crystal & system & functional & remark & result \\
\hline
hydroxylated monoclinic ZrO2 (-111) facet with 4.5 μ-OH groups per nm² & surface Zr atom (bonded to 6 O, and to Cl of the adsorbate; 1.5 Å below the adsorbate-free surface's top heavy atom; one of 2 alike) beside intact adsorbed SiHCl3, at a coverage of 0.75/nm² & r²SCAN ΔSCF on r²SCAN+rVV10 geometries & its lab check passed, but had no case like this; at best metastable, as a reacted form is lower; a bond of the surface opens; less sure for a transition metal in a compound & ΔBE(Zr 3d5/2) vs. the substrate peak 0.18 eV; Zr 3d5/2 XPS shift due to initial-state effects, measured from the substrate's own peak 0.14 eV; ΔBE_final(Zr 3d5/2) vs. substrate peak 0.04 eV \\
(101)-oriented α-cristobalite SiO2 with a single-silanol surface concentration of 4.9 × 10¹⁴ cm⁻² & Zr atom (in C12H29O4Zr; bonded to 4 O, and to 2 O of the surface) of reacted Zr(OiPr)4 (turned into C12H29O4Zr (with H from the slab, on O)), at a coverage of 0.61/nm² & r²SCAN ΔSCF on r²SCAN+rVV10 geometries & not checked against measurements; other products may be lower; less sure for a transition metal in a compound & core-level Zr 3d5/2 binding-energy shift (relative to Zr bonded to 4 O in gaseous Zr(OiPr)4) 0.07 eV; initial-state part of the Zr 3d5/2 shift (relative to Zr bonded to 4 O in gaseous Zr(OiPr)4) 0.71 eV; final-state (screening) part of the Zr 3d5/2 shift (relative to Zr bonded to 4 O in gaseous Zr(OiPr)4) -0.64 eV \\
fluorinated wurtzite ZnO(10-10) (F coverage 11.9 nm⁻²) & Zr atom (in Cl3Zr; bonded to 3 Cl, and to 2 F and O of the surface) of reacted ZrCl4 (split into Cl3F2Zr (with F2 from the slab, on O and Zn) and Cl (on Zn)), at a coverage of 0.75/nm² & r²SCAN ΔSCF on r²SCAN+rVV10 geometries & not checked against measurements; the surface is metastable, as it has a lower form; other products may be lower; less sure, as electrons probably drifted into a level that the hole pulls down; less sure for a transition metal in a compound & Zr 3d5/2 binding energy shift relative to Zr bonded to 4 Cl in gas-phase ZrCl4 0.13 eV; screening contribution to the Zr 3d5/2 binding energy shift with respect to Zr bound to 4 Cl atoms in gaseous ZrCl4 -0.98 eV \\
bare Cu(111) slab & Zr atom (bonded to 4 N, and to Cu of the surface) of intact adsorbed Zr(NEtMe)4, at a coverage of 0.67/nm² & PBEsol ΔSCF on r²SCAN+rVV10 geometries & not checked against measurements; less sure for a transition metal in a compound & core-level Zr 3d5/2 binding-energy shift (relative to Zr bonded to 4 N in gaseous Zr(NEtMe)4, after adding the adsorbate-free surface's work function) 0.27 eV \\
bare monoclinic HfO2(-111) & Zr atom (bonded to 3 N and 5 C, and to 2 O of the surface) of intact adsorbed ZrCp(NMe2)3, coverage 0.76 per nm² & HSE06 ΔSCF on r²SCAN+rVV10 geometries & not checked against measurements; less sure for a transition metal in a compound & Zr 3d5/2 BE shift relative to Zr with 3 N and 5 C neighbors in free ZrCp(NMe2)3 molecules 0.77 eV \\